Simulation summary

TiC in Fm-3m, #225, Sc in solid solution, chemical potentials bounded by the elemental phases or spontaneous vacancy formation, competing compounds not considered by RPBE on r²SCAN geometries (remark: the same calculation in r2SCAN missed its lab check; this route is in doubt) → activation energy for Ti-vacancy-mediated diffusion at equilibrium under Ti-rich conditions, referenced to the most stable site 9.65 eV, equilibrium activation energy for diffusion by the Ti vacancy mechanism, relative to its most stable site (C-rich limit) 9.15 eV